DFT results

* reaction Ru(acac)3* + H* → Ru(acac)2* + Hacac* on Ru(0001), Hacac: acetylacetone (enol), acac: acetylacetonate: RPBE//rev-vdW-DF2 (remark: this method puts whole depositions too far uphill; an adsorbed state has a lower form, perhaps behind a barrier) ΔE_rxn (species adsorbed separately) -0.20 eV
* monoclinic gallium oxide, C on the Ga site (C_{Ga}), tetrahedral Ga site, +1 charge state, off-center C, free-carrier scattering neglected, directionally averaged: PBEsol (partly with r2SCAN force constants) + T-matrix and Boltzmann transport (remark: the same calculation in r2SCAN missed its lab check on dopants that give free carriers; the defect's scattering is probably a little low) defect concentration n_d that lowers κ_L by 10% at room temperature 4.5e+19 per cm³, defect concentration n_d that lowers κ_L by 50% at room temperature 7.1e+20 per cm³
* clean Mo(110), reaction Mo(CO)6 → Mo(CO)5* + CO* at a full inhibitor layer of acetylacetone (enol) (bound by Hacac → C5H7O2* + ½ H2; 3.3 per nm²), 10 Pa gas pressure, 1.54 nm² cell: transition-state theory on r2SCAN+rVV10 (remark: not checked against measurements; a by-product's leaving isn't counted; from a constrained structure, not a true saddle; the product can fall back, so it assumes a further step that takes 1 s; with estimated vibrations) log10(net TOF / s⁻¹) at 150 °C, without competing reactions -21.6, log10(net TOF / s⁻¹) at 250 °C, without competing reactions -20.4, log10(net TOF / s⁻¹) at 350 °C, without competing reactions -19.5
* trinickel aluminide in Pm-3m, interstitial B atom (B_{i}), lowest-energy site, B coordinated by 6 Ni: r2SCAN meta-GGA (remark: run without spin, though r2SCAN would give the crystal moments) Bader charge on B -0.12 e, volume of the B atom's Bader basin 6.1 Å³
* aqueous conversion of [In(C4H4NO2)(H2O)5]²⁺ (octahedral, singlet, ligand bound by 1 amide N) to [In(C4H4NO2)(H2O)6]²⁺ (pentagonal bipyramidal, singlet, ligand bound by 1 amide N), balanced by liquid water; ligand, in any protonation state: succinimidate: r2SCAN-D4/SMD//B3LYP-D4 with no outer waters (remark: not checked against measurements) standard Gibbs energy change (ΔG°, 25 °C) 19.9 kJ mol⁻¹
* one W adatom on strained Cu(100) (ε_xx = ε_yy = +3%): transition-state theory on r2SCAN+rVV10 (remark: not checked against measurements; the adatom is metastable, as it's lower once it enters or rearranges the surface; functionals disagree on its spin) hop frequency per pathway in the easiest direction at 25 °C 0.89 s⁻¹, hop frequency per pathway in the easiest direction at 100 °C 280 s⁻¹, hop frequency per pathway in the easiest direction at 250 °C 190000 s⁻¹, hop frequency per pathway in the easiest direction at 400 °C 7.3e+06 s⁻¹
* aqueous conversion of [Sn(C3H4N2)(H2O)3]²⁺ (distorted seesaw, singlet, ligand bound by 1 ring N, protonated at ring N) to [Sn(C3H4N2)(H2O)4]²⁺ (square pyramidal, singlet, ligand bound by 1 ring N, protonated at ring N), balanced by liquid water; ligand, in any protonation state: imidazole: ωB97M-V/SMD//B3LYP-D4 with no outer waters (remark: not checked against measurements) standard Gibbs energy change (ΔG°, 25 °C) 11.7 kJ mol⁻¹
* gaseous SiH(OSiH3), name: hydrido(siloxo)silicon: binary-encounter-Bethe (BEB) theory on Hartree-Fock orbitals with an ωB97M-V threshold (remark: not checked against measurements) total cross section for ionization by electron impact at 10 eV 0.254 Å², total cross section for ionization by electron impact at 12 eV 0.754 Å², total cross section for ionization by electron impact at 15 eV 1.76 Å², total cross section for ionization by electron impact at 20 eV 3.83 Å², total cross section for ionization by electron impact at 30 eV 6.73 Å², total cross section for ionization by electron impact at 50 eV 8.74 Å²
* single Mg interstitial in amorphous SiO2 containing one OH group for every six Si atoms, +2 charge state, average over supercells: DD-PBE0 on r2SCAN geometries (remark: not checked against measurements; the glass is a bond-switching model; a lower path may be missing) migration barrier over 10 Å from the lowest-energy site 2.06 eV
* gaseous Zr(NMe2)(OH)2, name: (dimethylamido)dihydroxozirconium: ωB97M-V//ωB97X-D3(BJ) ΔE_relax (cation, neutral geometry → cation geometry) -0.16 eV
* amorphous InGaZnO4 of low density (4.75 g/cm³), Zn atom (bonded to 4 O; 3.31 Å from the defect) at interstitial H (charge +1; as a hydroxyl; nearest metals Ga at 2.4 Å, In at 2.6 Å, Zn at 2.8 Å, Ga at 3.2 Å and Zn at 3.3 Å): HSE06 on r2SCAN geometries (remark: such values missed their lab check; a learned potential made the glass) ⁶⁷Zn quadrupole coupling constant (C_Q) 20.8 MHz
* a-In-Ga-O (cation ratio In:Ga = 1:1), O atom (bonded to 3 In and 1 Ga; 3.03 Å from the defect) at interstitial H (charge -1; as a hydroxyl; nearest metals Ga at 2.4 Å, Ga at 2.4 Å, Ga at 2.6 Å, In at 2.9 Å and In at 3.1 Å): HSE06 on r2SCAN geometries (remark: such values missed their lab check; a learned potential made the glass; it may ionize in a larger cell; metals trap two of the electrons, and in HSE06 such forms are almost never as stable as charge +1; includes a lasting rearrangement of the glass) ¹⁷O quadrupolar coupling constant C_Q -2.27 MHz
* an isolated pair of neutral Cu atoms, lowest electronic state found, relative to the separate atoms: scalar-relativistic ωB97M-V (remark: not checked against measurements) V(r = 0.25 Å) 8795.6 eV, V(r = 0.3 Å) 5707.5 eV, V(r = 0.35 Å) 3907.7 eV, V(r = 0.4 Å) 2627.4 eV, V(r = 0.45 Å) 1801.5 eV, V(r = 0.5 Å) 1270.6 eV
* MoSi2 in I4/mmm, slip by [100] on (011), between atomic planes 0.98 Å apart, under 2% compressive biaxial strain in the plane: LDA on r2SCAN geometries (remark: not checked against measurements) unstable stacking energy, atoms relaxed only perpendicular to the fault plane 2236 mJ/m²
* the reaction RhH(PF3)4(g) + 2 O2(g) → Rh(s) + 4 POF3(g) + 1/2 H2(g): ωB97M(2) with measured sublimation enthalpies (remark: the same calculation in ωB97M-V missed its lab check) Δ_rH(298 K) -9.71 eV
* ordered Hf0.5Zr0.5O2 in P-1, As on the Zr site (As_{Zr}), alloy with ordered site occupancies: DD-RSH-CAM (remark: this method missed its lab check) highest stable charge state 1 e, minimum stable charge state -1 e
* a-In-Zn-O (cation ratio In:Zn = 2:1), nearest metal to an H on metal at interstitial H (charge -1): LAK ΔSCF on r2SCAN geometries (remark: not checked against measurements; a learned potential made the glass; some sites aren't minima in HSE06; most sites probably have a lower form) In 3d binding energy shift scatter (1σ, 4 sites where the selected atom is In) 0.18 eV
* HCl on I/Ir(111) at an I precoverage of 5.8 atoms/nm², supercell area of 1.03 nm²: rev-vdW-DF2 (remark: this method missed its lab check on clean surfaces; it binds differently on the clean surface) change in E_ads with respect to the pristine surface (positive = less strongly bound) -0.20 eV
* clean TiN (100) facet, reaction Ru(dmbd)(CO)3 → Ru(CO)3* + dmbd* (Ru(dmbd)(CO)3 = tricarbonyl(2,3-dimethylbutadiene)ruthenium), surface cell area 1.16 nm²: optB88-vdW//r2SCAN+rVV10 (remark: not checked against measurements) reaction energy to the adsorbed products, relative to the separated reactants -2.49 eV
* β-Si3N4(0001) with 6.0 F and 6.0 NH per nm², band of the bend of NH bonded to two Si (mixed with the antisymmetric Si-N stretch of NH bonded to two Si; 9 modes per cell), 1.5 nm² surface cell: DFT (PBEsol) (remark: such values missed their lab check in r2SCAN+rVV10) ω_harm (intensity-weighted mean) 1137 cm-1
* the reaction Al(N(CH3)2)2F* → Al(N(CH3)2)F* + N(CH3)2* on Al-terminated Al3Ta(110): r2SCAN+rVV10//rev-vdW-DF2 (remark: this method puts whole depositions too far uphill) ΔE_rxn (species adsorbed separately) 0.58 eV
* the aqueous equilibrium [SnCl(H2O)5]³⁺ + Cl⁻ ⇌ [SnCl2(H2O)4]²⁺ + H2O: LC-ωPBE-D3(BJ)/SMD//B3LYP-D4 with no outer waters (remark: the same calculation in ωB97M-V/SMD missed its lab check; the method's mean absolute error on like measurements is 8.8 log units) base-10 logarithm of the binding constant K at 25 °C 18.8
* nickel monoaluminide in Pm-3m, step edge parallel to [1-10] between (110) terraces, unreconstructed monolayer-high step on vicinal (5 5 -1) with 14.3 Å wide terraces, second most favorable edge termination in PBEsol at the midpoint of the chemical potential range, 7-fold Ni as its least coordinated atom, Al-deficient by 0.5 atoms per step repeat compared with bulk plus terraces: DFT (PBEsol) (remark: such dipoles came out smaller than the few measured ones) electric dipole moment of one repeat length of step (positive for work function change ΔΦ < 0) 0.127 D
* regular Si-O bond near the interface of SiO2 on the polar faces of 4H-SiC, 0.1 Å into the amorphous SiO2 from interface 1, the Si face, (0001), of 4H-SiC against SiO2, total charge 0, reaction: Si-O + H2O → Si-OH + H-O: r2SCAN + harmonic transition-state theory (remark: one path at one site in one model; the bonds that change differ from those named; more than one step, with one saddle converged; only H's modes are counted, with one too many at the saddle; no tunnelling; not checked against measurements) deuterium kinetic isotope effect (k_H/k_D) on the forward rate constant at 125 °C 0.8, deuterium kinetic isotope effect (k_H/k_D) on the forward rate constant at 400 °C 0.9, reverse H/D kinetic isotope effect at 125 °C 0.9, reverse H/D kinetic isotope effect at 400 °C 1.0